formula & space group & case & theory & remark & result \\
\hline
VSe & P63/mmc & -2% uniaxial strain along [0001] & HSE06 & not the ground state; without LO-TO splitting & highest Γ-point phonon frequency 273 cm^-1 \\
Y$_{2}$CBr$_{2}$ & R$\bar{3}$m & - & rVV10 & - & softest optical mode frequency at q = 0 (negative if unstable) 76.49 cm^-1 \\
Ta$_{2}$TiAlN$_{2}$ & P4/nmm & - & PET-MAD-S 1.6 (machine-learned potential) & - & softest optical mode frequency at q = 0 (negative if unstable) 59.82 cm^-1 \\
HfTi$_{2}$NbN$_{4}$ & P3m1 & - & revTPSS & - & formation energy from the elements -1.6 eV atom⁻¹ \\